HSE06 hybrid DFT predicts that Ni at an interstitial site in B3 aluminum antimonide (uncharged) has a d(Ni–Al) for the 3 closest Al atoms of 2.51 Å, a Ni–Al bond-stretching force constant (3 nearest Al neighbours) of 1.3 eV/Å², a d(Ni–Sb) for the 3 closest Sb atoms of 2.60 Å and a Ni–Sb bond-stretching force constant (3 nearest Sb neighbours) of 2.6 eV/Å².